First-principles data

Task: estimate the RPBE + dilute-defect thermodynamics with r²SCAN vibrations result for the Al self-interstitial in Al$_{2}$Ca in Fd$\bar{3}$m (interstitial void site, not a split interstitial, lowest-energy configuration found) (remark: not checked against measurements).
Answer: log10 c$_{eq}$ (per lattice site) at 400 °C, stoichiometric composition -18.3, log10 c$_{eq}$ (per lattice site) at 400 °C, Al-rich by 0.2 at.% -16.4 and log10 c$_{eq}$ (per lattice site) at 400 °C, Ca-rich by 0.2 at.% -20.7

Q: What does r²SCAN+rVV10 give for the 2-cation-layer unsupported (101) slab of polar Pmn2_1 HfO$_{2}$ (Miller indices based on a 3.4 × 5.1 × 3.8 Å unit cell, unpassivated, surfaces named according to the polarization before relaxation) (remark: not checked against measurements; the film left that phase as it relaxed, and what it became depends on the search)?
A: The mean d(M–O_2c) at the P⁺ surface is 2.00 Å, the ⟨q$_{Bader}$⟩ of O_2c at the positive polar surface is -1.27 e, the mean d(M–O_3c) at the P⁺ surface is 2.07 Å and the ⟨q$_{Bader}$⟩ of O_3c at the positive polar surface is -1.31 e.

Task: estimate the LAK on r²SCAN geometries result for a Zn atom (bonded to 4 O; to 5 O without the defect; 2.54 Å from the defect) at an O vacancy holding two H (charge 0; as two H on metals; the missing O was bonded to 3 In and 1 Zn; nearest metals In at 2.0 Å, In at 2.5 Å, Zn at 2.5 Å, In at 2.7 Å and In at 2.8 Å) in amorphous In-Ga-Zn oxide (In:Ga:Zn = 5:1:3) (remark: such values missed their lab check; a learned potential made the glass; includes a lasting rearrangement of the glass).
Answer: ⁶⁷Zn quadrupole coupling constant (C_Q) 42.9 MHz

Q: What does HSE06 hybrid DFT give for AlB2-type tantalum diboride (remark: not checked against measurements)?
A: The A$_{FS}$ (sum of spin-up and spin-down) is 53.1 Å⁻², the ⟨v$_{F}$⟩ is 11.3 ×10⁵ m/s and the electronic density of states at the Fermi energy, N(E$_{F}$) is 0.280 states/(eV atom).

Q: What does optB86b-vdW on r²SCAN geometries give for W solute in niobium carbide in Fm$\bar{3}$m (Δμ$_{i}$ ≤ 0 and vacancy E$_{f}$ ≥ 0 as the only bounds on the rich limits, no limits from other compounds) (remark: not checked against measurements; this route is in doubt)?
A: The activation energy for interstitial diffusion at equilibrium under Nb-rich conditions, referenced to the most stable site is 10.12 eV and the activation energy for interstitial diffusion at equilibrium under C-rich conditions, referenced to the most stable site is 10.24 eV.

Task: estimate the ωB97M-V/SMD//B3LYP-D4 with no outer waters result for the monoanion [CrCl$_{3}$(OH)(H$_{2}$O)$_{2}$]⁻ in water solution (octahedral structure, 2S + 1 = 4).
Answer: intrinsic atomic orbital partial charge on chromium 1.32 e, IAO atomic charge averaged over the Cl ligands -0.66 e, IAO group charge averaged over the water ligands 0.13 e, intrinsic atomic orbital (IAO) charge of the hydroxo ligand -0.60 e, max q$_{IAO}$(H) 0.430 e and net spin population (α − β) on Cr 2.94

Task: estimate the r2SCAN meta-GGA result for an In atom (neighbours O at 2.04, 2.05, 2.05 and 2.16 Å; nearest metal Zn at 3.21 Å; 2.32 Å from the defect) at an O vacancy (charge +2; the missing O was bonded to 3 In and 1 Ga; nearest metals Ga at 2.1 Å, In at 2.3 Å, In at 2.6 Å, In at 2.6 Å and Ga at 3.3 Å) in amorphous InGaZnO4 of low density (5.53 g/cm³) (remark: such values missed their lab check, which had only other elements; a learned potential made the glass; includes a lasting rearrangement of the glass).
Answer: ¹¹⁵In nuclear quadrupole coupling constant (C_Q) -237 MHz and EFG asymmetry parameter η 0.79

Q: What does r2SCAN meta-GGA give for an Ga atom dissolved interstitially in amorphous SiO$_{2}$ (net charge 0, mean of per-cell minimum-energy sites) (remark: not checked against measurements; a learned potential made the glass)?
A: The incorporation energy with respect to bulk Ga is 2.50 eV and the solution energy relative to a free Ga atom is -0.34 eV.

Task: estimate the harmonic transition-state theory on optB88-vdW//rev-vdW-DF2 result for the reaction AlH(N(CH3)2)* → Al(N(CH3)2)* + H* on Al/Ni-terminated NiAl(110) (remark: the same calculation in rev-vdW-DF2 missed its lab check on barriers).
Answer: log₁₀ of the forward rate constant k$_{f}$ (s⁻¹) at 200 °C 10.2, log₁₀ of the forward rate constant k$_{f}$ (s⁻¹) at 300 °C 10.9, log₁₀ of the forward rate constant k$_{f}$ (s⁻¹) at 400 °C 11.5 and common logarithm of the rate constant of the back reaction in s⁻¹ per site, at 300 °C and unit coverages 11.3

Q: What does r²SCAN-D4//ωB97X-D3(BJ) give for the gas-phase dissociative ionization e⁻ + AcOtBu → (CH3)3COCO + CH3⁺ + 2 e⁻ (parent molecule: tert-butyl acetate)?
A: The thermochemical threshold at 0 K is 13.76 eV.

Task: estimate the PBEsol + transition-state theory with r²SCAN vibrations result for Ru2Si in Pnma (stoichiometric crystal) (remark: the same calculation in r2SCAN missed its lab check on diffusion in compounds; a lower path may exist).
Answer: local Arrhenius slope −k$_{B}$ ∂ln D/∂(1/T) at 300 °C for net-transport, non-tracer D of whole formula units along b 3.96 eV, common logarithm of the b-axis net-transport diffusivity (not the tracer value) of whole formula units in cm²/s at 100 °C -53.1, common logarithm of the b-axis net-transport diffusivity (not the tracer value) of whole formula units in cm²/s at 300 °C -34.5 and common logarithm of the b-axis net-transport diffusivity (not the tracer value) of whole formula units in cm²/s at 400 °C -29.3

Task: estimate the ωB97X-D3(BJ) result for the bimolecular gas-phase exchange SiH$_{2}$Cl$_{2}$ + Zn(C$_{2}$H$_{5}$)$_{2}$ → SiH$_{2}$ClCH$_{2}$CH$_{3}$ + Zn(C$_{2}$H$_{5}$)Cl.
Answer: singlet TS entropy relative to isolated reactants (T = 298 K, p = 1 bar) -181.5 J/(mol K) and vibrational zero-point component of Δ‡H on the singlet PES referenced to the separated reactants 4.1 kJ mol⁻¹

Q: What does scalar-relativistic r²SCAN give for the sodium–cesium neutral-atom pair in isolation (lowest state identified, spin-unrestricted SCF)?
A: The expectation value of the total spin-squared operator S² at r = 0.6 Å is 2.01, the expectation value of the total spin-squared operator S² at r = 0.7 Å is 0.00, the expectation value of the total spin-squared operator S² at r = 0.8 Å is 0.00, the expectation value of the total spin-squared operator S² at r = 0.9 Å is 0.00, the expectation value of the total spin-squared operator S² at r = 1 Å is 0.00 and the expectation value of the total spin-squared operator S² at r = 1.1 Å is 0.00.

Q: What does optB88-vdW//rev-vdW-DF2 give for the elementary step Ta(NH$_{3}$)I* → Ta(NH$_{3}$)* + I* on the N-terminated (10$\bar{1}$1) surface of ε-phase TaN (remark: the same calculation in rev-vdW-DF2 missed its lab check)?
A: The activation energy (E$_{a}$) relative to the adsorbed reactant state is 0.27 eV.

Q: What does RPBE on rev-vdW-DF2 geometries give for Sb adatom on a free-standing 1H-NbS$_{2}$ monolayer containing a single top-layer S vacancy (remark: the same calculation in r2SCAN+rVV10 missed its lab check)?
A: The binding strength at the deepest site, measured from the isolated atom (positive if bound) is 2.14 eV, the energy of the transition state for crossing the sheet, with the free atom as zero is 1.96 eV, the lowest-energy-site energy with respect to an adatom on the pristine monolayer is -0.10 eV and the energy relative to an adatom on the pristine sheet at the transition state for passing through is 4.00 eV.

Q: What does r²SCAN+rVV10 on rescaled rev-vdW-DF2 geometries give for atomic O on the Al-terminated Al3Ta(110) surface (1.4 O atoms/nm², most stable site) (remark: the same calculation in rev-vdW-DF2 missed its lab check on pure metals)?
A: The O adsorption energy E$_{ads}$ referenced to gas-phase H$_{2}$O minus H$_{2}$ (negative values are exothermic) is -1.66 eV.

Task: estimate the ωB97X-D3(BJ) result for gaseous Ir(SiH3)(CO)4 (name: tetracarbonyl(silyl)iridium).
Answer: distance between Ir and Si 2.442 Å, shortest Ir–C bond length (central atom to ligand) 1.939 Å, largest Ir–C separation between centre and ligand 1.975 Å, θ$_{min}$(C–Ir–C) 97 °, largest C–Ir–C bond angle 119 ° and minimum C-Ir-Si angle 83 °

Q: What does r²SCAN+rVV10//rev-vdW-DF2 give for Cp adsorbed on Al-terminated θ-CuAl2(001) (remark: the same calculation in rev-vdW-DF2 missed its lab check)?
A: The formation energy relative to CH$_{4}$(g) and H$_{2}$(g) is 5.75 eV.

Task: estimate the rev-vdW-DF2//r²SCAN+rVV10 result for bis(tert-butylimido)bis(dimethylamido)molybdenum adsorbed on a full inhibitor layer of acetylacetone (enol) (bound by Hacac + NH2* → C5H7O2* + NH3; 3.4 per nm²) on amorphous Si3N4 with 4.3 NH2 and 4.3 NH per nm² (1.16 nm² cell) (remark: not checked against measurements; crowded by its periodic images; one patch of a glass that a learned potential made; the slab has a lower form).
Answer: E$_{ads}$ of the molecule (negative = bound) -0.78 eV

Task: estimate the ωB97M-V/C-PCM//B3LYP-D4 with no outer waters result for the aqueous binding of C$_{6}$H$_{4}$O$_{2}$²⁻ to [Zn(H$_{2}$O)$_{6}$]²⁺ yielding [Zn(C$_{6}$H$_{4}$O$_{2}$)(H$_{2}$O)$_{4}$] + 2 H$_{2}$O (ligand, in any protonation state: catecholate) (remark: the same calculation in ωB97M-V/SMD missed its lab check).
Answer: log10 of the association constant at 25 °C 32.9

Task: estimate the r²SCAN-D4//ωB97X-D3(BJ) result for the pre-reaction complex of the gas-phase ligand exchange AlF$_{3}$ + SiH$_{2}$Cl$_{2}$ → AlClF$_{2}$ + SiH$_{2}$ClF (total electron spin 0) (remark: not checked against measurements).
Answer: H(298 K) − ΣH(free reactants, 298 K) -61.3 kJ mol⁻¹

Task: estimate the ωB97M-V/C-PCM//B3LYP-D4 result for the reaction [SiF$_{3}$–OB(OH)$_{3}$]⁻(aq) + OH⁻(aq) (Si–O cleavage, borosilicate glass cluster model) (1 M etchant, 3 more waters treated explicitly, associative channel) (remark: this method missed its lab check; continuum solvation is poor at so high a charge).
Answer: Gibbs energy of the third reaction intermediate (adduct) minus the summed Gibbs energies of the individual reactants at 25 °C -26.1 kJ mol⁻¹, TS4 Gibbs energy ΔG referenced to the separate reactants at 25 °C (Si–O bond rupture) -6.5 kJ mol⁻¹ and free energy of the product complex with respect to the isolated reactants at 25 °C -49.4 kJ mol⁻¹

Task: estimate the r2SCAN meta-GGA result for an In atom (with a share of the trapped electrons; neighbours O at 2.16, 2.18, 2.23 and 2.32 Å; nearest metal In at 2.94 Å; 2.05 Å from the defect) at an O vacancy (charge 0; the missing O was bonded to 4 In; nearest metals In at 1.7 Å, In at 2.1 Å, In at 2.5 Å, In at 2.6 Å and Ga at 3.8 Å) in amorphous oxide of In and Ga in the atomic ratio 1:1 (remark: not checked against measurements; a learned potential made the glass; includes a lasting rearrangement of the glass; with the core hole its sign may differ).
Answer: initial-state In 1s core-level binding energy shift relative to the In average in the defect-free film 0.24 eV and initial-state contribution to the In 1s binding energy shift, referenced to the same atom with no defect present 0.20 eV

Q: What does transition-state theory on optB88-vdW//r²SCAN+rVV10 give for the reaction Ru(dmbd)(CO)3 → Ru(dmbd)(CO)2* + CO* (Ru(dmbd)(CO)3 = tricarbonyl(2,3-dimethylbutadiene)ruthenium) at a full inhibitor layer of pyridine (bound by pyridine → pyridine*; 2.5 per nm²), less one molecule per cell, on bare Ru(0001) (1.57 nm² cell, gas at 10 Pa) (remark: not checked against measurements; an unconfirmed saddle; with estimated vibrations)?
A: The log10 of the net rate per site in s⁻¹ at 150 °C, ignoring competing reactions is 4.2, the log10 of the net rate per site in s⁻¹ at 250 °C, ignoring competing reactions is 4.1 and the log10 of the net rate per site in s⁻¹ at 350 °C, ignoring competing reactions is 3.8.

Task: estimate the B2GP-PLYP-D3(BJ)//ωB97X-D3(BJ) result for the gas-phase dissociative ionization e⁻ + RhCp(C2H4) → Rh(C2H4) + Cp⁺ + 2 e⁻ (remark: not checked against measurements).
Answer: thermochemical threshold at 0 K 11.68 eV

Q: What does PBEsol on r²SCAN geometries give for the model's only Ta atom bonded to four N and one Ta in the electrode in a stack of monoclinic HfO$_{2}$(001) sandwiched between TaN(001) electrodes (remark: atoms' shifts narrowly missed their lab check; one small model of the interface; the stack has a lower, rebuilt form)?
A: The Ta 4f binding-energy shift without final-state screening, taking the mean line inside the electrode as zero is -0.46 eV.

Task: estimate the transition-state theory on optB88-vdW//r²SCAN+rVV10 result for the reaction C4H11OSi* + H2 → SiMe3(OMe) + H* at a full inhibitor layer of methoxytrimethylsilane (bound by SiMe3(OMe) → SiC4H11O* + ½ H2; 2.6 per nm²) on bare molybdenum(110) (in-plane cell area 1.54 nm², pressure of the gas 10 Pa) (remark: r2SCAN+rVV10 missed its lab check on layers' densities and losses; a barrierless path may exist; a higher saddle may lie on the way; a lower path may exist; the saddle covers only part of the step).
Answer: log k$_{b}$ (base 10, backward reaction, s⁻¹) at 250 °C 7.7 and log10 of the reactive sticking probability at 250 °C -5.3

Task: estimate the HSE06 hybrid DFT result for a C atom (bonded to 1 O at 1.44 Å and 3 Si at 1.92 to 1.95 Å; 0.7 Å into the 4H-SiC from the interface at the C face (000-1) of 4H-SiC) in a stack of N-incorporated SiO$_{2}$ on the polar surfaces of 4H-SiC (remark: one small model of the interface).
Answer: ground-state intrinsic atomic orbital (IAO) charge on the carbon atom -0.54 e

Q: What does PBE0-D3(BJ)//ωB97X-D3(BJ) give for AlH(CH$_{3}$)$_{2}$ + CH$_{3}$OH → AlH(CH$_{3}$O)(CH$_{3}$) + CH$_{4}$ (gas-phase protonolysis) (remark: the same calculation in ωB97M-V missed its lab check on activation energies)?
A: The activation enthalpy at 298 K relative to the separated reactants on the singlet surface is -29.6 kJ mol⁻¹.

Q: What does B2GP-PLYP-D3(BJ)//ωB97X-D3(BJ) give for the dissociation of an isolated H$_{2}$CS molecule into HCS and H⁻ upon capture of a free electron (remark: not checked against measurements)?
A: The thermochemical threshold at 0 K is 3.30 eV.

Q: What does rev-vdW-DF2 give for inward migration of O at the CoSi$_{2}$(111) surface with Si termination (2.0 oxygen atoms nm⁻², surface to subsurface (depth ≤ 2.58 Å), most stable site in each region) (remark: not checked against measurements; the thin clean slab is slightly more stable with its upper planes slid)?
A: The overall activation energy (no ZPE) is 1.96 eV, the zero-point energy (ZPE) contribution to the activation barrier is -0.01 eV and the prefactor of the rate constant at 300 °C is 4.3e+12 s⁻¹.

Task: estimate the HSE06+rVV10 on r²SCAN+rVV10 geometries result for isolated Nb atom on free-standing monolayer h-BN with a tetravacancy (one N and its 3 neighbours removed) whose 6 rim sites are occupied by O (remark: the same calculation in r2SCAN+rVV10 missed its lab check; the top is a crossing of two electronic states).
Answer: energy of the transition state for crossing the sheet, with the free atom as zero -0.43 eV and energy relative to an adatom on the pristine sheet at the transition state for passing through 0.49 eV